Simulation summary

ZrSi2, (110)-oriented film, about 7 Å thick, with Hf for the outermost Zr / PBEsol (remark: doubtful) / electronic density of states near the Fermi level (within about 0.2 eV) 0.390 states/eV per atom
rhombohedral Ba2N (11-20) surface in R-3m, 9.8 Å film / PBEsol / electronic density of states near the Fermi level (within about 0.2 eV) 0.449 states/eV per atom
HfPd2, (110)-oriented film, about 10 Å thick, with Au for the outermost Pd / PBE / electronic density of states near the Fermi level (within about 0.2 eV) 0.481 states/eV per atom
trigonal AuAg2 (0001) surface in P-3m1, 14.5 Å film / PBE / electronic density of states near the Fermi level (within about 0.2 eV) 0.295 states/eV per atom
MoCo2B4, (001)-oriented film, about 12 Å thick, with Ni for the outermost Co / r²SCAN / electronic density of states near the Fermi level (within about 0.2 eV) 0.246 states/eV per atom
B2 TiRu in Pm-3m, (110) surface, 8.7 Å film / PBEsol / electronic density of states near the Fermi level (within about 0.2 eV) 0.723 states/eV per atom
orthorhombic CSi2 (110) surface in Imma, 3.8 Å film / PBEsol / electronic density of states near the Fermi level (within about 0.2 eV) 0.457 states/eV per atom
monoclinic ordered Co2Si0.5Ge0.5 (010) surface in P2_1/m, 7.4 Å film / LDA / electronic density of states near the Fermi level (within about 0.2 eV) 1.175 states/eV per atom / DOS spin polarization near EF -44.94 % / maximum atom-resolved spin moment 1.169 μ_B